DFT results

[transition-state theory on HSE06-D3(BJ)//r2SCAN+rVV10] amorphous SiO₂ surface with an OH density of 4.1 nm⁻², reaction O-H* + SiMe2(NMe2)2 → O-SiMe2(NMe2)* + HNMe2 (SiMe2(NMe2)2 = bis(dimethylamino)dimethylsilane), 1.45 nm² slab cell, gas phase at 10 Pa (remark: r2SCAN+rVV10 missed its lab check on sticking probabilities; one patch of a glass that a learned potential made; the slab has a lower form): log10(r_net / s⁻¹) per site at 150 °C, competing reactions neglected = 1.4, log10(r_net / s⁻¹) per site at 250 °C, competing reactions neglected = 0.2, log10(r_net / s⁻¹) per site at 350 °C, competing reactions neglected = -0.6, log10(r_net / s⁻¹) per site at 450 °C, competing reactions neglected = -1.1
[HSE06 on r2SCAN geometries] amorphous In-Ga-Zn-O (In:Ga:Zn = 1:4:1), O atom (bonded to 1 In and 3 Ga; 3.99 Å from the defect) at an O vacancy (charge 0; the missing O was bonded to 3 Ga; nearest metals Ga at 1.4 Å, Ga at 1.6 Å, Ga at 2.1 Å, Ga at 2.8 Å and Ga at 3.4 Å) (remark: such values missed their lab check; a learned potential made the glass): ¹⁷O quadrupolar coupling constant C_Q = 2.60 MHz